An O atom (of a hydroxyl; neighbours Ga at 2.12 Å (which has 5 O), In at 2.23 Å (6 O), In at 2.27 Å (5 O); H at 0.964 Å; 0.96 Å from the defect) at interstitial H (charge +1; as a hydroxyl; nearest metals In at 2.6 Å, Ga at 2.6 Å, In at 3.0 Å, Ga at 3.0 Å and Zn at 3.5 Å) in amorphous InGaZnO4 of low density (5.53 g/cm³) was studied in HSE06 ΔSCF on r²SCAN geometries (remark: a learned potential made the glass; includes a lasting rearrangement of the glass; without the cell's charged background, about 0.2 eV higher per unit of positive charge), where its core-level O 1s binding-energy shift (relative to its element's mean in the defect-free film) equals 1.55 eV.
Within HSE06 ΔSCF on r²SCAN+rVV10 geometries, an O atom (in Cl3HOW; bonded to H and W) of the adsorbed product of the step O-WCl4* + H2O → O-WCl3(OH)* + HCl (earlier: WCl5 binds at O-H and loses Cl as HCl) on (101) face of alpha-cristobalite SiO₂ carrying 4.9 hydroxyls per square nanometre as single silanols (coverage 0.61 per nm²) (remark: not checked against measurements; the product may have lower forms; less sure, as electrons probably drifted into a level that the hole pulls down) is found to have a core-level O 1s binding-energy shift (relative to O bonded to 2 H in gaseous H2O) of -1.85 eV.
Within LAK ΔSCF on r²SCAN geometries, an O atom (bonded to 3 Hf at 2.02 to 2.16 Å; 2.7 Å from the defect's centre; 4.4 Å into the monoclinic HfO2(010) from the electrode's outer plane) at C on O's site (2.2 Å into the monoclinic HfO2(010) from the electrode's outer plane) in a stack of monoclinic HfO2(010) between TiN(001) electrodes with 3.7 more O per nm² (remark: atoms' shifts narrowly missed their lab check; one small model of the interface) is found to have a core-level O 1s binding-energy shift (relative to the same atom without the defect) of -0.41 eV.
An O atom (in CO; bonded to C) of reacted Mo(CO)6 (split into C5MoO5 (on Mo and O) and CO (on Mo)) on Mo(110)-(2×1) with 0.5 ML of O in threefold hollow sites (coverage 0.89 per nm²) was studied in RPBE ΔSCF on r²SCAN+rVV10 geometries (remark: not checked against measurements; other products may be lower), where its core-level O 1s binding-energy shift (relative to O bonded to C in gaseous hexacarbonylmolybdenum, after adding the adsorbate-free surface's work function) equals -3.31 eV.
An O atom (bonded to 3 Al at 1.77 to 1.94 Å; 2.7 Å into the amorphous Al2O3 from the interface) in a stack of Al2O3 on Si(001) was studied in r²SCAN ΔSCF on HSE06 geometries (remark: atoms' shifts narrowly missed their lab check; one small model of the interface), where its core-level O 1s binding-energy shift (relative to the mean line inside the amorphous Al2O3) equals -0.41 eV.
Within r²SCAN ΔSCF, an O atom (neighbours Zn at 1.93 Å (which has 3 O), Zn at 2.02 Å (4 O), In at 2.17 Å (4 O), In at 2.18 Å (5 O); 2.6 Å from the defect) at an O vacancy holding one H (charge +1; as H on metal; the missing O was bonded to 2 In and 1 Zn; nearest metals In at 2.0 Å, Zn at 2.1 Å, In at 2.1 Å, Ga at 3.5 Å and In at 3.5 Å) in a-InGaZnO (In:Ga:Zn = 4:2:3) (remark: not checked against measurements; a learned potential made the glass; without the cell's charged background, about 0.2 eV higher per unit of positive charge) is found to have a core-level O 1s binding-energy shift (relative to its element's mean in the defect-free film) of 0.60 eV.
Within PBEsol ΔSCF on r²SCAN geometries, Si incorporated on the Hf sublattice in monoclinic hafnium oxide (charge 0, atom: O with 1 Si at 1.71 Å and 3 Hf at 2.35 to 2.77 Å, 1.7 Å from the defect) (remark: such values missed their lab check) is found to have a core-level O 1s binding-energy shift (relative to the same site in the perfect crystal) of 0.29 eV and a core-level O 1s binding-energy shift (relative to the mean over O's sites in the perfect crystal) of 0.53 eV.
Within HSE06 ΔSCF on r²SCAN geometries, an O atom (neighbours Ga at 1.89 Å (which has 4 O), Ga at 1.90 Å (5 O), Ga at 1.99 Å (4 O); 3.97 Å from the defect) at an O vacancy holding one H (charge +1; as H on metal; the missing O was bonded to 2 Ga and 1 Zn; nearest metals Zn at 1.9 Å, Ga at 2.1 Å, Ga at 2.2 Å, Ga at 3.2 Å and Zn at 3.2 Å) in amorphous ternary oxide containing gallium and zinc in a mole ratio of 1 to 1 (remark: not checked against measurements; a learned potential made the glass; without the cell's charged background, about 0.2 eV higher per unit of positive charge) is found to have a core-level O 1s binding-energy shift (relative to its element's mean in the defect-free film) of 0.33 eV.
An O atom (bonded to 2 Si at 1.59 to 1.72 Å with an angle of 130°; 2.3 Å from the defect's centre; 1.2 Å into the amorphous SiO2 from the interface) at interstitial H (charge -1; 0.1 Å into the Si from the interface) in a stack of SiO₂/Si(110) was studied in PBEsol ΔSCF on HSE06 geometries (remark: atoms' shifts narrowly missed their lab check; one small model of the interface), where its core-level O 1s binding-energy shift (relative to the mean line inside the amorphous SiO2 without the defect) equals -2.15 eV, its initial-state part of the O 1s shift (relative to the mean line inside the amorphous SiO2 without the defect) equals -1.04 eV and its final-state (screening) part of the O 1s shift (relative to the mean line inside the amorphous SiO2 without the defect) equals -1.11 eV.
An O atom (in OH; bonded to H, and to Si of the surface; donating an H bond to N) of reacted acetic acid (split into C2H3O (on N and Si) and OH (on Si)) on clean β-Si₃N₄(0001) surface (coverage 0.67 per nm²) was studied in PBEsol ΔSCF on r²SCAN+rVV10 geometries (remark: not checked against measurements; the surface is metastable, as it has a lower form; other products may be lower), where its core-level O 1s binding-energy shift (relative to O bonded to H and C in gaseous AcOH) equals -2.76 eV.
Within r²SCAN ΔSCF, a hydroxyl's O at an O vacancy holding two H (charge +2) in amorphous In₂O₃ (remark: a learned potential made the glass; without the cell's charged background, about 0.2 eV higher per unit of positive charge) is found to have a core-level O 1s binding-energy shift (relative to its element's mean in the defect-free film, mean over 4 sites) of 2.13 eV, a core-level O 1s binding-energy shift (relative to its element's mean in the defect-free film, lowest of 4 sites) of 1.76 eV and a core-level O 1s binding-energy shift (relative to its element's mean in the defect-free film, highest of 4 sites) of 2.65 eV.
Within PBEsol ΔSCF on HSE06 geometries, an O atom (bonded to 2 Si at 1.62 to 1.69 Å with an angle of 140°; 3.4 Å from the defect's centre; 1.0 Å into the amorphous SiO2 from the Si/SiO2 interface at the channel's upper face) at a Si dangling bond (backed by three Si) (charge -1; 0.2 Å into the Si from the Si/SiO2 interface at the channel's upper face) in a stack of HfO₂ on Si(001) with an interfacial SiO₂ layer (remark: atoms' shifts narrowly missed their lab check; one small model of the interface) is found to have a core-level O 1s binding-energy shift (relative to the same atom without the defect) of -0.45 eV, an initial-state part of the O 1s shift (relative to the same atom without the defect) of -0.45 eV and a final-state (screening) part of the O 1s shift (relative to the same atom without the defect) of 0.00 eV.
An O atom (bonded to 3 Al at 1.82 to 1.91 Å; 5.2 Å from the defect's centre; 1.4 Å into the amorphous Al2O3 from the interface at the N face (000-1) of Al0.25Ga0.75N) at an O vacancy (charge +2; 2.9 Å into the amorphous Al2O3 from the interface at the N face (000-1) of Al0.25Ga0.75N) in a stack of Al₂O₃/Al₀.₂₅Ga₀.₇₅N(0001) was studied in HSE06 ΔSCF (remark: atoms' shifts narrowly missed their lab check; one small model of the interface; the glass has partly ordered; includes a wider rearrangement of the stack; atoms move off their sites), where its core-level O 1s binding-energy shift (relative to the same atom without the defect) equals 2.90 eV.
The O atom (of those within 4 Å) whose 1s level changes most at interstitial H (charge -1) in amorphous Ga-Zn oxide (Ga:Zn = 1:5) was studied in LAK ΔSCF on r²SCAN geometries (remark: not checked against measurements; a learned potential made the glass; without the cell's charged background, about 0.2 eV higher per unit of positive charge; some sites include a lasting rearrangement of the glass; most sites probably have a lower form), where its core-level O 1s binding-energy shift (relative to its element's mean in the defect-free film, mean over 8 sites) equals -0.31 eV, its core-level O 1s binding-energy shift (relative to its element's mean in the defect-free film, lowest of 8 sites) equals -0.97 eV and its core-level O 1s binding-energy shift (relative to its element's mean in the defect-free film, highest of 8 sites) equals 0.72 eV.
Cu on Hf's site in HfZrO4 (Pc) (polar orthorhombic phase, Hf and Zr in alternate (001) planes, charge -3, atom: O with 2 Zr at 2.05 to 2.17 Å and 1 Hf at 2.07 Å, 3.1 Å from the defect) was studied in PBEsol ΔSCF on r²SCAN geometries (remark: such values missed their lab check), where its core-level O 1s binding-energy shift (relative to the same site in the perfect crystal) equals -1.11 eV and its core-level O 1s binding-energy shift (relative to the mean over O's sites in the perfect crystal) equals -0.88 eV.
An O atom (in C5H7O2; bonded to C, and to Al of the surface; accepting an H bond from O; one of 2 alike) of reacted acetylacetone (enol) (split into C5H7O2 (on Al) and H (on O)) on bare α-Al2O3(0001) (coverage 0.73 per nm²) was studied in HSE06 ΔSCF on r²SCAN+rVV10 geometries (remark: not checked against measurements; other products may be lower), where its core-level O 1s binding-energy shift (relative to O bonded to C in gaseous Hacac) equals 0.19 eV.